Calculated properties

crystal, case, functional, remark, ΔE‡ relative to the adsorbed reactants [eV], ΔE_TS (vs. separated reactants) [eV], reverse energy barrier from the product state before desorption [eV], overall energy barrier including desorption (largest rise from any state to a subsequent one) [eV]
"SiO2(101) (α-cristobalite, 4.9 single silanols/nm²)", "reaction Zn-O-H* + ZrCl4 → Zn-O-ZrCl3* + HCl (next cycle's ligand exchange; following O-H* + ZnMe2 → O-ZnMe* + CH4 and then O-ZnMe* + H2O → O-Zn(OH)* + CH4; the grafted Zn is bonded to one O and one OH of the surface), computational cell spanning 1.63 nm^2", HSE06-D3(BJ)//r2SCAN+rVV10 with a ωB97M-V cluster correction, r2SCAN+rVV10 missed its lab check on barriers, 1.41, -0.73, 0.33, 1.50